Computed values

At the HSE06-D3(BJ)//r2SCAN+rVV10 level, the reaction O-AlMe2* + H → O-AlMe* + CH4 (ligand's removal by a hydrogen atom; following O-H* + AlMe3 → O-AlMe2* + CH4; the grafted Al is bonded to one O and one OH of the surface) on OH-terminated α-cristobalite SiO2(101), 4.9 single SiOH/nm² (1.63 nm² surface cell) (remark: not checked against measurements) shows an activation barrier (from the adsorbed state) of 0.75 eV, a transition-state energy (relative to the separated reactants) of 0.72 eV, a reverse barrier (from the adsorbed products) of 1.83 eV and an overall barrier (largest rise from any state to a later one, desorption included) of 0.75 eV.

According to r2SCAN+rVV10, the etch step (*Si)2SiCl2 + HCl(g) → (*Si)SiCl3 + *SiH (HCl breaking the Si-Si back bond; once the site has reacted with 1 HCl) on Si(111) covered by 1 ML Cl (one per top Si atom) (1.15 nm² surface cell) (remark: this method missed its lab check on barriers; includes the strain of a crowded layer) has an activation barrier (from the adsorbed state) of 2.73 eV, a transition-state energy (relative to the separated reactants) of 2.57 eV, a reverse barrier of 2.46 eV and an overall barrier (largest rise from any state to a later one) of 2.73 eV.